- Cu6Sn5 [C2/c]: G0W0@r²SCAN G0W0 quasiparticle lifetime of electrons 2 eV above the Fermi level 13.9 fs, G0W0 electron inelastic mean free path at 2 eV 12.2 nm, G0W0 electron inelastic mean free path at 5 eV 2.4 nm, quasihole lifetime at 2 eV from one-shot GW 15.6 fs, inelastic mean free path (IMFP) of 2 eV holes from G₀W₀ 7.6 nm
- Ca3ReN3 [Cmcm], start: r²SCAN: G0W0@r²SCAN G0W0 quasiparticle lifetime of electrons 2 eV above the Fermi level 1.7 fs, G0W0 electron inelastic mean free path at 2 eV 0.5 nm, G0W0 electron inelastic mean free path at 5 eV 0.3 nm
- alpha-MoB2 [P6/mmm]: G0W0@r²SCAN G0W0 quasiparticle lifetime of electrons 2 eV above the Fermi level 4.0 fs, G0W0 electron inelastic mean free path at 2 eV 2.3 nm, G0W0 electron inelastic mean free path at 5 eV 1.2 nm, quasihole lifetime at 2 eV from one-shot GW 5.1 fs, inelastic mean free path (IMFP) of 2 eV holes from G₀W₀ 3.8 nm
- TiCuAu3 [Cm], start: r²SCAN: G0W0@r²SCAN G0W0 quasiparticle lifetime of electrons 2 eV above the Fermi level 1.8 fs, G0W0 electron inelastic mean free path at 2 eV 1.0 nm, quasihole lifetime at 2 eV from one-shot GW 13.0 fs, inelastic mean free path (IMFP) of 2 eV holes from G₀W₀ 4.1 nm, G0W0 electron inelastic mean free path at 5 eV 1.0 nm
- ZrTi [P-6m2]: G0W0@r²SCAN G0W0 quasiparticle lifetime of electrons 2 eV above the Fermi level 2.6 fs, G0W0 electron inelastic mean free path at 2 eV 0.9 nm, G0W0 electron inelastic mean free path at 5 eV 0.4 nm, quasihole lifetime at 2 eV from one-shot GW 2.8 fs, inelastic mean free path (IMFP) of 2 eV holes from G₀W₀ 0.9 nm
- SnTa2Se4 [R-3m], start: r²SCAN: G0W0@r²SCAN G0W0 quasiparticle lifetime of electrons 2 eV above the Fermi level 7.8 fs, G0W0 electron inelastic mean free path at 2 eV 4.3 nm, quasihole lifetime at 2 eV from one-shot GW 5.1 fs, inelastic mean free path (IMFP) of 2 eV holes from G₀W₀ 2.0 nm, G0W0 electron inelastic mean free path at 5 eV 0.8 nm
- MgAg2Sn [Fm-3m]: G0W0@r²SCAN G0W0 quasiparticle lifetime of electrons 2 eV above the Fermi level 11.3 fs, G0W0 electron inelastic mean free path at 2 eV 12.9 nm, G0W0 electron inelastic mean free path at 5 eV 3.6 nm, quasihole lifetime at 2 eV from one-shot GW 12.7 fs, inelastic mean free path (IMFP) of 2 eV holes from G₀W₀ 14.6 nm
- Ta4GeSi7 [P3212], start: r²SCAN: G0W0@r²SCAN G0W0 quasiparticle lifetime of electrons 2 eV above the Fermi level 16.6 fs, G0W0 electron inelastic mean free path at 2 eV 4.9 nm, quasihole lifetime at 2 eV from one-shot GW 15.2 fs, inelastic mean free path (IMFP) of 2 eV holes from G₀W₀ 4.4 nm, G0W0 electron inelastic mean free path at 5 eV 0.9 nm